Simulation summary

Q: What does r²SCAN+rVV10 give for triclinic C18H22CuN4O8 (P-1)?
A: The net magnetization is 0.026 T.

Task: estimate the r²SCAN+rVV10 result for monoclinic GeNTe (Cm).
Answer: energy above the convex hull 173 meV per atom, cohesion energy 3.76 eV atom⁻¹, volumetric mass density 4.01 g/cm^3 and energy of formation including the spin-orbit interaction 0.035 eV atom⁻¹

Task: estimate the r²SCAN+rVV10 result for tetragonal La4HfAs5 (I4).
Answer: Hf–As nearest-neighbor distance 2.78 Å and La–As nearest-neighbor distance 2.99 Å

Q: What does r2SCAN meta-GGA give for tetragonal MgZr2Sn (P4/mmm)?
A: The mean Bader atomic volume of magnesium is 6.6 Å³, the mean Bader atomic volume of zirconium is 22.3 Å³ and the mean Bader atomic volume of tin is 35.0 Å³.

Q: What does r2SCAN meta-GGA give for 121Sb Mössbauer spectroscopy of rhombohedral LiSbS2 (R-3)?
A: The Sb isomer shift relative to InSb is -4.27 mm/s, the signed quadrupole coupling constant (QCC) of Sb is 11.68 mm/s, the electric field gradient Vzz at Sb is -26.6 ×10²¹ V/m² and the EFG asymmetry (Sb) is 0.38.

Q: What does r2SCAN meta-GGA give for LaMgCu2Zn (I-4m2)?
A: The shear modulus G is 20.5 GPa, the Young's modulus is 55.8 GPa, the transverse contraction ratio is 0.36, the volumetric mass density is 6.11 g/cm^3, the incompressibility K is 68.4 GPa and the universal anisotropy index A^U is 1.1.

Task: estimate the r2SCAN meta-GGA result for monoclinic Zn4O(AsO4)2 (P2_1/c).
Answer: Zn 3d orbital occupancy per atom 9.9, normalized first moment of the occupied Zn 3d projected density of states about the VBM -4.30 eV, As 4s orbital occupancy per atom 0.5, normalized first moment of the occupied As 4s projected density of states about the VBM -9.23 eV, As 4p orbital occupancy per atom 1.2 and normalized first moment of the occupied As 4p projected density of states about the VBM -5.36 eV

Task: estimate the r²SCAN + SOC result for Sr2Ca2Sb2O (I4/mmm).
Answer: valence-band spin splitting Δv 0.00 meV, k-linear spin-splitting coefficient of the valence band 0.00 eV Å, SOC-induced conduction-band spin splitting 0.00 meV and spin-splitting strength α in the conduction band 0.00 eV Å

Q: What does r²SCAN+U+rVV10 give for triclinic KMnBr4 (P-1)?
A: The mh* (6° from b) is 1.6 mₑ, the valence-band hole effective mass at an angle of 15° to the reciprocal axis c* is 5.1 mₑ and the effective hole mass along a direction tilted 5° from the normal to the b–c plane is 17 mₑ.

Task: estimate the r2SCAN meta-GGA result for orthorhombic CaLa2Zn8 (Immm).
Answer: smallest zinc–zinc separation d_min 2.49 Å, Ca–Zn nearest-neighbor distance 3.12 Å and La–Zn nearest-neighbor distance 3.12 Å

Task: estimate the r²SCAN+rVV10 result for orthorhombic Cs3AtO4 (Imm2).
Answer: average QTAIM charge of Cs 0.84 e, average QTAIM charge of At 2.39 e and average QTAIM charge of O -1.23 e

Q: What does r2SCAN meta-GGA give for orthorhombic Ca2Zn5Ge3 (Ibam)?
A: The ε2 at 3 eV excluding the intraband (Drude) term is 20 and the ε2 at 5 eV excluding the intraband (Drude) term is 6.9.

Q: What does r2SCAN meta-GGA give for tetragonal YZrRh2 (P4/mmm)?
A: The bare Drude plasma energy is 5.46 eV, the minimum Drude plasma frequency over polarization directions is 4.71 eV, the position of the lowest plasmon resonance is 11.47 eV, the −Re(ε)/Im(ε) at a wavelength of 633 nm is 0.17, the solar absorptance αs (opaque) is 42 % and the visible light transmittance of a 10 nm film is 39 %.

Task: estimate the r²SCAN+rVV10 shifted to the HSE06 gap result for InSnICl2 (P1).
Answer: static refractive index n(0) 2.38, electronic part of the relative permittivity (εel) 5.65, n(589 nm) 2.61, birefringence Δn at long wavelengths 0.202, optical anisotropy Δn (589 nm) 0.334 and Abbe value 6.5

Task: estimate the r²SCAN+rVV10 shifted to the HSE06 gap result for C13H16N2O4 (P-1).
Answer: static refractive index n(0) 1.81, electronic part of the relative permittivity (εel) 3.29, n(589 nm) 1.97, birefringence Δn at long wavelengths 0.583, optical anisotropy Δn (589 nm) 0.869 and threshold energy for direct absorption of 1 per micrometer 2.68 eV

Task: estimate the r2SCAN meta-GGA result for hexagonal TiAuZn (P6_3/mmc).
Answer: reflectance at a wavelength of 450 nm 50 %, reflectance at a wavelength of 550 nm 59 %, reflectance at a wavelength of 633 nm 62 % and reflectance at a wavelength of 650 nm 62 %